Q: What does r2SCAN+rVV10 give for the (310) facet of Mg3Te2Se [Cmc21]?
A: The E_surf is 0.48 J/m².